Computed values

Task: estimate the optB88-vdW//rev-vdW-DF2 result for cyclo[CH(O)CHCHCHCHCH]* → C₆H₆* + O* on Mo(321) (remark: not checked against measurements).
Answer: reaction energy (each species adsorbed separately) -1.56 eV

Task: estimate the RPBE//r²SCAN+rVV10 result for the reaction CF3C2H4SH → C3H4F3S* + H* (by S-H scission) on clean ruthenium (0001) surface (1.01 nm² cell) (remark: not checked against measurements).
Answer: reaction energy (from the separated reactants to the adsorbed products) -1.89 eV

Task: estimate the rev-vdW-DF2//r²SCAN+rVV10 result for the reaction O-SiH2(NEt2)* → O-SiH2(NHEt)* + CH2=CH2 (alkene elimination; following O-H* + SiH2(NEt2)2 → O-SiH2(NEt2)* + HNEt2; the grafted Si is bonded to one O of the surface) on amorphous SiO₂ with 4.1 OH groups per square nanometer (1.45 nm² cell) (remark: not checked against measurements; one patch of a glass that a learned potential made).
Answer: reaction energy (to the separated products) 0.99 eV, reaction energy (to the separated products, at the best site found) 0.90 eV, reaction energy (to the adsorbed products, before desorption) 0.93 eV and desorption energy of the gaseous product 0.06 eV

Task: estimate the rev-vdW-DF2 result for the step SiF* + H* → HF* + Si* on the (211) facet of Ir (remark: not checked against measurements).
Answer: reaction energy (each species adsorbed separately) 2.07 eV

Task: estimate the rev-vdW-DF2 result for the bond scission of adsorbed BHF that gives BF* and H* on rhodium (211) (remark: not checked against measurements).
Answer: reaction energy (each species adsorbed separately) -1.50 eV

Q: What does r²SCAN+rVV10 give for the reaction [CH3O3S]* + HfCl4 → Cl* + [CH3O3S]HfCl3* at a full inhibitor layer of methanesulfonic acid (bound by MeSO3H → CH3SO3* + ½ H2; 6.1 per nm²) on clean tungsten (110) surface (1.48 nm² cell) (remark: not checked against measurements; a product has no bond to the surface, and might desorb)?
A: The reaction energy (from the separated reactants to the adsorbed products) is -0.23 eV.

Q: What does optB88-vdW//r²SCAN+rVV10 give for the reaction iPrOH → OiPr* + H* (by O-H scission; iPrOH = isopropanol) on clean copper (111) surface (0.88 nm² cell) (remark: not checked against measurements)?
A: The reaction energy (from the separated reactants to the adsorbed products) is -0.56 eV.

Q: What does HSE06-D3(BJ)//r²SCAN+rVV10 give for the etch step (*Si)SiF3 + HCl(g) → *SiH + SiClF3(g) (HCl breaking the last Si-Si back bond; once the site has reacted with 2 HF) on Si(111), with one H on each top Si atom (1.15 nm² cell) (remark: not checked against measurements; other bonds change too; the product probably lies well above its usual form)?
A: The reaction energy (from the separated reactants to the separated products) is -0.28 eV.